- ordered Cs2La2Bi2Se0.5S0.5 (space group Cmmm): DFT (PBEsol) (remark: doubtful: it relaxed to a cell whose proportions differ from the given one's by over 8%) ΔHf -1.0 eV per atom
- Ti4CrGe3 (space group I4/mcm): DFT (PBEsol) (remark: without LO-TO splitting) highest phonon wavenumber at q = 0 (without LO–TO splitting) 346 1/cm
- Ti5WCo4 (space group P4/mmm): EAM (force field) volume 15 Å³ per atom
- Ca2PdIn (space group P4/mmm): vdW-DF-cx DOS near EF (about ±0.4 eV) 0.532 states/eV per atom
- ThBrCl (space group P21/m), sheet, 1 layer: HSE06+D3(BJ) DOS near EF (about ±0.2 eV) 0.320 states/eV per atom
- TiIr2Al (space group I4/mmm): MVS DOS near EF (about ±0.4 eV) 0.273 states/eV per atom
- Co2Ni2Cu (space group P-3m1): EAM (force field) elastic stiffness constant C44 60.07 GPa, Poisson's ratio (Hill) 0.310, vL (polycrystal) 5.377 km/s, S-wave velocity of the polycrystalline material 2.820 km/s, θD^el 419.9 K
- ordered Sc4Se1.5S1.5 (space group C2/m): DFT (PBEsol) theoretical bandgap energy 0.0 eV
- Nb3W6TaMo2 (space group Immm): rev-vdW-DF2 (remark: doubtful: it includes the strain energy of another functional's geometry) ΔHf -0.1 eV per atom
- TaV2 Laves phase (space group Fd-3m), Mn_V, 1 in every 16 substituted: r2SCAN meta-GGA DOS near EF (about ±0.4 eV) 1.174 states/eV per atom
- Sr2HfSnO6 (space group P2_1/c), Vac_Sr×, 40-atom host supercell: DFT-LDA (remark: doubtful: the moment doesn't fit the electron count, so bands are partly filled on this k-mesh) total magnetic moment per cell 1.697 μ_B, largest on-site spin moment 0.144 μ_B
- HfTi2CrC4 (space group C2/m): DFT (PBEsol) (remark: without LO-TO splitting) highest phonon wavenumber at q = 0 (without LO–TO splitting) 738 1/cm